{"formula": "amorphous InGaZnO4 (cooled at 270 K/ps)", "case": "O atom (neighbours Zn at 1.99 Å (which has 4 O), In at 2.13 Å (5 O), In at 2.29 Å (5 O), In at 2.37 Å (6 O)), defect-free, quenched sample 3, 1 eV broadening, energy scale calibrated to ZnO's measured peak", "xc": "LAK with a full core hole on r2SCAN geometries", "remark": "not checked against measurements; a learned potential made the glass", "absolute height of the 1st of 3 peaks in the oxygen K-edge absorption spectrum [Mb]": 0.86, "O K-edge XAS peak cross-section (peak 2 of 3) [Mb]": 0.88, "O K-edge XAS peak height (absolute cross section, 3rd of 3 peaks) [Mb]": 0.87}